{"compound": "a-SiO₂ slab with 4.1 surface OH per nm²", "system": "iodoethane adsorbed, 1.45 nm² supercell, gas pressure 10 Pa", "method": "transition-state theory on HSE06-D3(BJ)//r²SCAN+rVV10", "remark": "not checked against measurements; one patch of a glass that a learned potential made; the slab has a lower form", "log10 of the fractional coverage of physisorbed or chemisorbed intact molecules in equilibrium with the gas at 250 °C, not counting reactions": -4.5}